DFT results

formula	case	method	remark	result
gaseous GeMe3(StBu)	name: (tert-butanethiolato)trimethylgermane	B2GP-PLYP-D3(BJ)//ωB97X-D3(BJ)	not checked against measurements	VIE 8.20 eV; adiabatic IE 7.93 eV
gaseous TiBr2	name: titanium dibromide	B2GP-PLYP-D3(BJ)//ωB97X-D3(BJ)	-	VIE 8.29 eV
gaseous Ge(NCO)4	name: tetrakis(isocyanato)germane	PBE0-D3(BJ)//ωB97X-D3(BJ)	not checked against measurements	VIE 10.91 eV; adiabatic IE 10.67 eV; EA_adiab 1.71 eV; VDE of the anion 3.82 eV
gaseous PbOCl2	name: dichlorooxolead	r²SCAN-D4//ωB97X-D3(BJ)	not checked against measurements	VIE 10.19 eV; adiabatic IE 9.86 eV; vertical electron affinity 2.50 eV; EA_adiab 3.98 eV
gaseous Bi(OH)	name: hydroxobismuth	B2GP-PLYP-D3(BJ)//ωB97X-D3(BJ)	not checked against measurements	VIE 7.78 eV; adiabatic IE 7.75 eV; vertical electron affinity 0.95 eV; EA_adiab 1.10 eV; VDE of the anion 1.11 eV
gaseous MgI	name: magnesium monoiodide	CCSD(T)//ωB97X-D3(BJ)	not checked against measurements	VIE 7.42 eV; adiabatic IE 7.42 eV; vertical electron affinity 1.55 eV; EA_adiab 1.78 eV; VDE of the anion 1.86 eV
gaseous Zr(NEtMe)4	name: tetrakis(ethylmethylamido)zirconium (TEMAZ)	B2GP-PLYP-D3(BJ)//ωB97X-D3(BJ)	not checked against measurements	VIE 7.30 eV; adiabatic IE 6.63 eV
gaseous InMe2(hfac)	name: (hexafluoroacetylacetonato)dimethylindium	B2GP-PLYP-D3(BJ)//ωB97X-D3(BJ)	not checked against measurements	VIE 9.57 eV; adiabatic IE 8.79 eV; vertical electron affinity 0.97 eV; EA_adiab 1.63 eV; VDE of the anion 2.15 eV
gaseous SnCl3Br	name: bromotrichlorotin	ωB97M-V//ωB97X-D3(BJ)	not checked against measurements	VIE 11.38 eV; adiabatic IE 10.81 eV; vertical electron affinity 1.34 eV; EA_adiab 2.50 eV; VDE of the anion 3.67 eV
gaseous BI2	name: boron diiodide	PBE0-D3(BJ)//ωB97X-D3(BJ)	not checked against measurements	VIE 7.91 eV; vertical electron affinity 0.90 eV; EA_adiab 1.73 eV; VDE of the anion 2.54 eV
gaseous ClF4	name: chlorine tetrafluoride	r²SCAN-D4//ωB97X-D3(BJ)	not checked against measurements	VIE 12.44 eV; adiabatic IE 11.31 eV; vertical electron affinity 3.41 eV; EA_adiab 5.09 eV; VDE of the anion 6.08 eV
gaseous RuI(CO)3	name: tricarbonyliodoruthenium	B2GP-PLYP-D3(BJ)//ωB97X-D3(BJ)	not checked against measurements	VIE 8.50 eV; adiabatic IE 7.78 eV; EA_adiab 3.29 eV
gaseous Sn(NHMe)4	name: tetrakis(methylamido)tin	ωB97M-V//ωB97X-D3(BJ)	not checked against measurements	VIE 8.26 eV; adiabatic IE 7.54 eV; EA_adiab 0.12 eV; VDE of the anion 1.52 eV
gaseous BaS	name: barium monosulfide	ωB97M-V//ωB97X-D3(BJ)	not checked against measurements	VIE 6.49 eV; adiabatic IE 6.23 eV; vertical electron affinity 0.70 eV; EA_adiab 0.79 eV; VDE of the anion 0.79 eV
gaseous Cu(dmap)	name: (1-dimethylamino-2-propoxo)copper	ωB97M-V//ωB97X-D3(BJ)	not checked against measurements; the double hybrid and the other functionals disagree	VIE 7.30 eV
gaseous SiCl(NCO)	name: chloro(isocyanato)silicon	B2GP-PLYP-D3(BJ)//ωB97X-D3(BJ)	not checked against measurements	VIE 9.75 eV; adiabatic IE 9.25 eV; vertical electron affinity 0.91 eV; EA_adiab 1.20 eV; VDE of the anion 1.44 eV
gaseous Hf(NMe2)(OMe)	name: (dimethylamido)(methoxo)hafnium	r²SCAN-D4//ωB97X-D3(BJ)	not checked against measurements	VIE 5.93 eV; adiabatic IE 5.49 eV
gaseous InCl3(thf)	name: trichloro(tetrahydrofuran)indium	PBE0-D3(BJ)//ωB97X-D3(BJ)	not checked against measurements	VIE 10.41 eV; adiabatic IE 9.74 eV; vertical electron affinity 0.25 eV; AEA to a weakly bound anionic complex of fragments 1.62 eV; VDE (fragmented anion, loosely held together) 3.64 eV
gaseous TaCl3(OH)	name: trichloro(hydroxo)tantalum	CCSD(T)//ωB97X-D3(BJ)	not checked against measurements	VIE 7.40 eV; adiabatic IE 6.69 eV; vertical electron affinity 0.85 eV; EA_adiab 1.73 eV; VDE of the anion 2.59 eV
gaseous Mo(NtBu)Br	name: bromo(tert-butylimido)molybdenum	r²SCAN-D4//ωB97X-D3(BJ)	not checked against measurements	VIE 7.83 eV; adiabatic IE 7.21 eV; vertical electron affinity 0.86 eV; EA_adiab 0.93 eV; VDE of the anion 0.94 eV
gaseous Si(NMe2)(OMe)2	name: (dimethylamido)dimethoxosilicon	r²SCAN-D4//ωB97X-D3(BJ)	not checked against measurements	VIE 7.09 eV; adiabatic IE 5.76 eV; vertical electron affinity 0.26 eV; EA_adiab 1.10 eV; VDE of the anion 1.90 eV
gaseous Mo(EtCp)(CO)(NO)	name: carbonyl(ethylcyclopentadienyl)(nitrosyl)molybdenum	PBE0-D3(BJ)//ωB97X-D3(BJ)	not checked against measurements; the double hybrid and the other functionals disagree	VIE 7.05 eV; adiabatic IE 6.72 eV
gaseous AlMe3(OMe2)	name: (dimethyl ether)trimethylaluminium	B2GP-PLYP-D3(BJ)//ωB97X-D3(BJ)	not checked against measurements	VIE 8.88 eV; adiabatic IE 7.76 eV; AEA to a weakly bound anionic complex of fragments 0.64 eV; VDE (fragmented anion, loosely held together) 4.13 eV
gaseous CoCl(CO)2	name: dicarbonylchlorocobalt	r²SCAN-D4//ωB97X-D3(BJ)	not checked against measurements	VIE 9.21 eV; adiabatic IE 9.08 eV; vertical electron affinity 1.68 eV; EA_adiab 2.21 eV; VDE of the anion 2.30 eV
gaseous SbH2(OEt)	name: ethoxodihydridoantimony	B2GP-PLYP-D3(BJ)//ωB97X-D3(BJ)	not checked against measurements	VIE 9.71 eV; adiabatic IE 8.83 eV; EA_adiab -0.01 eV; VDE of the anion 1.43 eV
gaseous GeCpMe3	name: (cyclopentadienyl)trimethylgermane	ωB97M-V//ωB97X-D3(BJ)	not checked against measurements	VIE 8.04 eV; adiabatic IE 7.62 eV
gaseous SiCl2	name: silicon dichloride	ωB97M-V//ωB97X-D3(BJ)	-	VIE 10.07 eV; adiabatic IE 9.62 eV; EA_adiab 1.08 eV
gaseous SiF(OH)	name: fluoro(hydroxo)silicon	CCSD(T)//ωB97X-D3(BJ)	not checked against measurements	VIE 10.55 eV; adiabatic IE 9.91 eV
gaseous WSF3	name: trifluorosulfidotungsten	r²SCAN-D4//ωB97X-D3(BJ)	not checked against measurements	VIE 8.77 eV; adiabatic IE 7.91 eV; vertical electron affinity 1.33 eV; EA_adiab 2.06 eV; VDE of the anion 2.81 eV
gaseous MnF	name: manganese monofluoride	B2GP-PLYP-D3(BJ)//ωB97X-D3(BJ)	not checked against measurements	VIE 8.10 eV; adiabatic IE 8.00 eV; vertical electron affinity 1.12 eV; EA_adiab 1.17 eV; VDE of the anion 1.20 eV
gaseous MoBr3	name: molybdenum tribromide	CCSD(T)//ωB97X-D3(BJ)	not checked against measurements	VIE 8.72 eV; adiabatic IE 8.64 eV; vertical electron affinity 2.08 eV; EA_adiab 2.74 eV; VDE of the anion 3.22 eV
gaseous ZnF2	name: zinc difluoride	ωB97M-V//ωB97X-D3(BJ)	-	VIE 13.68 eV